Calculated properties

Task: estimate the AM05 result for SnHgPbZnS₄ [#25] (remark: doubtful: it includes the strain energy of another functional's geometry).
Answer: ΔE_mix vs. Pmm2 Pb₂HgSnS₄ and Pmm2 Zn₂HgSnS₄ 40.46 meV/atom